| crystal | space group | method | E_f [eV/atom] |
|---|---|---|---|
| ordered Mg₀.₅Cd₀.₅InCl₃ | P4mm, tetragonal | r²SCAN+rVV10 | -1.46 |
| Nd₃Ti₃O₈Se₂ | P2₁/m, monoclinic | r²SCAN+U | -3.26 |
| Hf₄FeRh₃ | P4/mmm, tetragonal | r2SCAN | -0.72 |
| K₈As₂Te | Immm, orthorhombic | r²SCAN+rVV10 | -0.67 |
| PdAs2F8 | C2/m | r²SCAN+rVV10 | -1.95 |
| MgAlNpO₆ | P3̄1c, trigonal | r2SCAN | -2.80 |
| Pb₂GdAl₃O₈ | Pn3̄m, cubic | r2SCAN | -2.80 |
| LiCdMoF6 | P-31c | r²SCAN+U | -2.78 |